Simulation summary

At the r2SCAN+rVV10 level, Ac$_2$SeTeF$_2$ (P-3m1) shows a formation energy of -3.32 eV/atom.
According to DFT-PBEsol, Ir$_3$PdGeSi$_3$ (R3) has a formation energy of -0.50 eV/atom.